We ran rVV10+U on cubic LaFeO3 (Pm-3m) and found that its computed electronic band gap is 0.0 eV.